Calculations on Si-Ge bond oxidation in an aqueous medium with H2O2 as the oxidizing agent (SiGe represented by a SiF3-Ge(GeH3)3 cluster) (with 3 extra water molecules treated explicitly, 1 mol L⁻¹ etchant, oxidation via a multistep mechanism) with r²SCAN-D4/SMD//B3LYP-D4 (remark: this method missed its lab check) yield a G(reactant complex) − G(separated reactants) at 25 °C of 28.4 kJ mol⁻¹, a free energy of TS1 (Si–O formation with H transfer) relative to the isolated reactants at 25 °C of 22.7 kJ mol⁻¹, a G(adduct intermediate) − G(separated reactants) at 25 °C of 19.9 kJ mol⁻¹, a Gibbs energy at 25 °C of the 2nd TS (forming bond Ge–O, breaking bonds Si–Ge and O–O, one hydrogen transfer) minus that of the separated reactants of 12.2 kJ mol⁻¹ and a Gibbs free energy change from the separated reactants to the product complex at 25 °C of -433.3 kJ mol⁻¹.
With r²SCAN, we obtain for Na migration by the vacancy mechanism in Pd2Si (P-62m) (on Pd's site, paired with a vacancy of Pd) (remark: this method missed its lab check) a Q at fixed vacancy concentration of 1.06 eV.
With LDA on r²SCAN+rVV10 geometries, we obtain for a free-standing (111) film of 5 cation layers cut from non-polar orthorhombic (Pbcn) HfO2 (indexed on a 4.9 × 5.7 × 5.2 Å cell, with 2 H2O taken up on each face per 48 Å² cell) (remark: the same calculation in r2SCAN+rVV10 missed its lab check; the bare film is only metastable; it may have no barrier to the lower form; only metastable) an integral adsorption energy per H2O, starting from the uncovered film (negative for exothermic uptake) of -2.242 eV.
With RPBE//r²SCAN+rVV10, we obtain for the reaction YCl3(CO)* + 3 H* (on O) → Y vacancy holding 3 H + YCl3(CO)(g) at a top Y atom (originally bonded to 5 O) on clean (111) surface of bixbyite Y2O3 (lateral cell area of 1.94 nm²) (remark: not checked against measurements; a state may be metastable) a desorption energy (E_des) of the etch product of 4.23 eV.
Calculations on the substitutional-interstitial Si-H pair (Si on the Mo site) in cubic Mo (molybdenum) (Im-3m) (supercell of 108 sites, pair distance 4.75 Å, 1 shared host neighbour, H with 4 neighbouring Mo) with r²SCAN yield a shortest H-Mo interatomic distance of 1.83 Å.
Calculations on hexagonal Ti2AlN (P63/mmc) (Mn+1AXn (MAX) phase, pulled along [0001], remaining stress components fully relaxed) with r²SCAN yield a smallest titanium–aluminum separation at maximum stress between atoms that were neighbours at zero strain of 3.3 Å, a max. Ti-Al interatomic distance at max. stress (zero-strain neighbor list) of 3.30 Å, a smallest titanium–nitrogen separation at maximum stress between atoms that were neighbours at zero strain of 2.1 Å, a max. Ti-N interatomic distance at max. stress (zero-strain neighbor list) of 2.10 Å, a shortest Al–Al bond length at peak stress among bonds present in the unstrained crystal of 2.91 Å and a length of the longest original Al–Al bond at the stress maximum of 2.91 Å.
With optB86b-vdW on r²SCAN geometries, we obtain for vacancy-mediated migration of Mg in trigonal Ni2Al3 (P-3m1) (substituting for Al, as a complex with a vacant Al site) (remark: the same calculation in r2SCAN missed its lab check; an upper bound) a Q at fixed vacancy concentration of 0.58 eV.
With PBE0-D3(BJ) on r²SCAN+rVV10 geometries, we obtain for the reaction Si-O + H2O → Si-OH + H-O of one molecule with one Si-O bond in non-crystalline TiSi2O6 (at one 1.61 Å bond between the attacked Si (bonded to 4 O) and the leaving O (bonded to 1 Si and 2 Ti, at 111° and 138° to the bond), selected for its low transition state) (remark: barely checked against measurements; a learned potential made the glass; other bonds change too; probably about 0.2 eV too low, to judge by coupled cluster on molecules; the search is unsure in glasses with a metal; includes the molecule's move from another atom, where it may react more easily; the attacked bond doesn't fully break) an Ea (from the molecule's lowest state next to the bond) of 0.99 eV.
With RPBE at r²SCAN's lattice, we obtain for a Ti-for-Si substitution adjacent to a P-for-Si substitution in 4H-silicon carbide (P63mc) (4H polytype, charge +1, C1 symmetry, atom: the defect's P, with 4 C as neighbours) a highest single-atom vibrational wavenumber with all other atoms frozen of 525 1/cm.
With r²SCAN on HSE06 geometries, we obtain for an Au-for-Al substitution in α-alumina (charge +1, spin 1/2, about C1 symmetry, nucleus: O with 3 Al at 1.82 to 1.95 Å and 1 Au at 2.10 Å, 2.1 Å from the atom with the most spin) a ¹⁷O nuclear quadrupole coupling e²Qq/h of -3.97 MHz and a site spin magnetisation (Voronoi-cell integration) of 0.210 electrons.
Calculations on an O atom (bonded to 1 In and 2 Ga; 3.62 Å from the defect) at an O vacancy (charge +2; the missing O was bonded to 2 Ga; nearest metals Ga at 2.7 Å, Ga at 2.7 Å, Ga at 2.9 Å, Ga at 2.9 Å and Ga at 3.4 Å) in amorphous In-Ga oxide (In:Ga = 1:5) with r²SCAN (remark: not checked against measurements; a learned potential made the glass; includes a lasting rearrangement of the glass; without the cell's charged background, about 0.2 eV higher per unit of positive charge; with the core hole its sign may differ) yield an initial-state contribution to the O 1s binding energy shift from the average over O atoms in the defect-free film of -0.03 eV and a defect-induced initial-state shift in the O 1s binding energy of the same atom of -0.24 eV.
With transition-state theory on r²SCAN+rVV10, we obtain for a lone Ir adatom on Ir(111) capped with one pseudomorphic Cu monolayer (remark: not checked against measurements; it's partly embedded in the top layer; the added element's arrangement is assumed) a single-path hopping rate in the most favorable direction at 25 °C of 35 s⁻¹, a single-path hopping rate in the most favorable direction at 100 °C of 6500 s⁻¹, a single-path hopping rate in the most favorable direction at 250 °C of 2.4e+06 s⁻¹ and a single-path hopping rate in the most favorable direction at 400 °C of 6.6e+07 s⁻¹.
Calculations on interstitial H in amorphous In-W-Zn oxide (In:W:Zn = 3:1:2) (charge +1, as a hydroxyl whose O is bonded to Zn at 2.03 Å, In at 2.24 Å, In at 2.40 Å, with the next O 2.33 Å from H) with r²SCAN (remark: a learned potential made the glass; this method's wavenumbers just missed their lab check) yield an O-H stretching mode frequency (harmonic) of 3658 1/cm, an O-H bond length of 0.972 Å and a Bader charge of H of 0.61 e.
Calculations on In on Ti's site in TiC (Fm-3m) (rich limits set by the pure elements or spontaneous vacancies, ignoring other compounds) with r²SCAN (remark: not checked against measurements) yield a dissolution energy of In from bulk In (Ti-rich) of 5.65 eV and a dissolution energy of In from bulk In (C-rich) of 4.85 eV.
Calculations on an O atom (neighbours Zn at 1.91 Å (which has 3 O), Ga at 1.91 Å (3 O), Zn at 1.92 Å (4 O), Zn at 2.11 Å (4 O); 2.74 Å from the defect) at an O vacancy (charge 0; the missing O was bonded to 1 In, 1 Ga and 1 Zn; nearest metals In at 1.4 Å, Ga at 1.4 Å, Zn at 2.6 Å, Zn at 3.4 Å and Zn at 3.5 Å) in low-density a-InGaZnO4 (ρ = 5.24 g/cm³) with LAK with a full core hole on r²SCAN geometries (remark: such values missed their lab check; a learned potential made the glass) yield an O K-edge onset energy relative to that of the same atom in the defect-free cell of -0.41 eV and a shift of the intensity-weighted mean energy of the O K-edge absorption vs. the same atom with the defect absent of 0.08 eV.
Calculations on the aqueous cleavage of the Si-Si bond of Si(OH)-Si at a corner of a ten-atom cage cut from silicon and capped with H, as on a (111) face (a cluster model of silicon) by OH⁻ with N(CH3)4⁺ (3 further explicit waters, etchant at 1 mol/L, its parts already together, direct path with no adduct) with ωB97M-V/C-PCM//B3LYP-D4 (remark: this method missed its lab check; the change with temperature is unreliable; a lower path may exist) yield a log10 of the reaction rate per bond in 1/s from the Eyring equation at 80 °C with the preassociated etchant complex at 1 M of 3.2.
Calculations on hafnium-doped P6₃mc GaN with 1.39% substitution on the gallium sublattice (6.1×10²⁰ dopant atoms/cm³) (periodic arrangement of neutral dopant atoms, cell size and shape as in the undoped r2SCAN bulk) with r²SCAN (remark: not checked against measurements) yield a SOC correction to EF − EC in a rigid-band model of the pristine host at equal electron density of 0.000 eV.
Calculations on the third transition state in the aqueous cleavage of the Ge-Ge bond of Ge(OH)2F-GeH3 (a cluster model of germanium) by OH⁻ (3 further explicit waters, etchant at 1 mol/L, associative path; at this point: Ge-O forms) with B3LYP-D4/C-PCM yield a Ge–Ge_LG distance (LG: leaving group) of 4.472 Å, an abs(ν_imag) of 74 1/cm, an interatomic distance r(Ge-O) for the developing bond of 2.848 Å and an angle θ between the incipient bond and the bond to the leaving group (LG) of 52 °.
With DD-PBE0 on HSE06 geometries, we obtain for Sr on Zr's site next to Ta on Zr's site in monoclinic ZrO2 (P21/c) (charge 0, spin 1/2, about C1 symmetry, nucleus: Zr with 7 O at 2.03 to 2.47 Å, 2.04 Å from the atom with the most spin) (remark: this charge is never the stable one; the isotropic part is numerically unsure by about 3 MHz; the isotropic part lacks core polarization) an isotropic component of the ⁹¹Zr hyperfine tensor of 13.6 MHz.
Calculations on a P-for-N substitution adjacent to a Ca-for-Ga substitution in hexagonal gallium nitride (overall spin moment 0 μB when the defect charge is +1, 1 μB when it is 0, metastable arrangement when it is 0) with r²SCAN yield a mass-weighted atomic displacement between the relaxed +1 and 0 charge states of 10.02 amu^½ Å and a largest shift in atomic position between the relaxed +1 and 0 charge states of 0.97 Å.
Calculations on a Ge dangling bond (backed by two O and one Ge) near the interface of GeO2 on Ge(001) (model 2) (1.1 Å into the amorphous GeO2 from interface 1, total charge 0, reaction: Ge-H + H′2 → Ge-H′ + HH′) with r²SCAN+rVV10 + transition-state theory with a kT/h prefactor (remark: one path at one site in one model; not checked against measurements) yield a base-10 logarithm of the zero-point-corrected forward rate in s⁻¹ at 125 °C of -21.2, a base-10 logarithm of the zero-point-corrected forward rate in s⁻¹ at 400 °C of -7.0, a log10(k_reverse [s⁻¹]) at 125 °C, incl. ZPE of -14.6 and a log10(k_reverse [s⁻¹]) at 400 °C, incl. ZPE of -3.1.
With r²SCAN, we obtain for a Ge-for-B substitution in hexagonal ZrB2 (zirconium diboride) (P6/mmm) a Bader charge on Ge of -0.82 e, a μ(Ge) of 0 μB, a relaxation volume ΔV_rel of 10.9 Å³ and a shortest Ge-B interatomic distance of 2.01 Å.
Calculations on antipolar Pbca ZrO2 co-doped with 12.5% Gd on the cation sublattice and 6.25% F on the anion sublattice (zero pressure, one Zr28Gd4O60F4 SQS) with HSE06 on r²SCAN+rVV10 geometries (remark: not checked against measurements; 4f levels left out) yield a highest occupied electronic level measured from that of the polar Pca2_1 structure, with energies lined up at the anions of -0.07 eV and a conduction-band-minimum shift from the polar Pca21 phase's value, anion-aligned of -0.13 eV.
With HSE06 ΔSCF, we obtain for an N atom (bonded to 4 Ga at 1.91 to 2.00 Å; 2.4 Å from the defect's centre; 3.2 Å into the GaN from the interface at the N face (000-1) of GaN) at interstitial H (charge -1; 4.6 Å into the GaN from the interface at the N face (000-1) of GaN) in a stack of Si3N4 on the polar faces of GaN (remark: atoms' shifts narrowly missed their lab check; one small model of the interface) a XPS binding-energy shift of N 1s from the same atom's defect-free value of -0.89 eV.
Calculations on the band of the Ru-O stretch of O bonded to C and Ru (2 modes per cell) at the reacting site after the step W(CO)6 → W(CO)5* + CO* on bare Ru(0001) (1.0 nm² cell) with PBEsol (remark: not checked against measurements; the product may have lower forms) yield an out-of-plane IR intensity per cell of 0.3 km/mol.
With LAK ΔSCF on r²SCAN geometries, we obtain for an O atom (neighbours Ga at 1.83 Å (which has 5 O), Ga at 1.89 Å (4 O), Ga at 1.94 Å (5 O); 3.16 Å from the defect) at an O vacancy holding one H (charge +1; as H on metal; the missing O was bonded to 3 Ga; nearest metals Ga at 1.7 Å, Ga at 2.1 Å, Ga at 2.3 Å, Ga at 3.3 Å and Ga at 3.3 Å) in amorphous Ga2O3 (remark: not checked against measurements; a learned potential made the glass; without the cell's charged background, about 0.2 eV higher per unit of positive charge) an O 1s BE shift vs. mean O BE of the defect-free film of -0.29 eV.
With r²SCAN ΔSCF, we obtain for a Ti-for-Hf substitution adjacent to a Mg-for-Hf substitution in ordered Hf0.5Zr0.5O2 (Pc) (polar orthorhombic phase, Hf and Zr in alternate (001) planes, charge -2, atom: O with 1 Ti at 1.80 Å, 1 Zr at 2.21 Å and 1 Mg at 2.30 Å, 1.8 Å from the defect) (remark: such values missed their lab check) an O 1s core-level shift relative to the same site in the perfect crystal of -0.41 eV, an O 1s binding energy minus its site-averaged value in the defect-free lattice of -0.63 eV, an O 1s initial-state CLS vs. the equivalent site in defect-free bulk of -0.05 eV and a screening contribution to the O 1s binding-energy shift with respect to the corresponding site in the pristine crystal of -0.36 eV.
With r²SCAN+rVV10, we obtain for β-Si3N4(10-10) with 4.5 NH2 and 4.5 NH per nm², after adsorbing 4.5 HCl per nm² (1.32 nm² cell) a change in vacuum level on surface modification, aligned to the potential in the slab interior of 1.07 eV.
With HSE06, we obtain for a near-interface Si vacancy, ZrO2/SiO2 on (001) Si (1.7 Å inside the Si from Si/SiO2 interface 1 (top (001) face of Si), site with 4 bonds to Si) (remark: one site in one model; the defect moves or rebonds away from this site) a total spin moment in charge state +1 of 1 μB, a minimum Si–Si distance across the vacancy (q = +1) of 3.01 Å and a peak single-atom spin from Hirshfeld population analysis, on Si, in the +1 charge state of 0.53 μB.
With ωB97M-V/SMD//B3LYP-D4, we obtain for the aqueous cleavage of the Si-Si bond of Si(OH)3-SiF3 (a cluster model of silicon) by F⁻ (3 further explicit waters, etchant at 1 mol/L, associative path) (remark: this method missed its lab check) a ΔEel(separated reactants → product complex) of -166.0 kJ mol⁻¹.
With HSE06 on r²SCAN+rVV10 geometries, we obtain for hexagonal MoS2 (2H, P63/mmc) with 12.5% Ti occupancy of the Mo site (2.3×10²¹ Ti atoms/cm³) (layered bulk, periodic dopants (q = 0), undoped r2SCAN+rVV10 cell, w/o SOC) (remark: not checked against measurements; its carriers are neither clearly free nor bound) a ΔE_CBM (doped minus undoped, host cores aligned) of 0.150 eV, a CBM spectral weight of 92 % and a Ti contribution to the conduction band minimum of 2.0 %.
Calculations on an extra H atom in amorphous W36Si14N50 (mean over cells, no tunneling) with RPBE + harmonic transition-state theory on rescaled r²SCAN geometries and vibrations (remark: not checked against measurements; a site's energy may be too low, if the glass itself settled; for H in metallic glasses such barriers are mostly above the measured ones; a learned potential made the glass; may be off by several orders of magnitude) yield a log₁₀ D (D in m²/s) at 25 °C of -32.9, a log₁₀ D (D in m²/s) at 100 °C of -27.6 and a log₁₀ D (D in m²/s) at 400 °C of -18.0.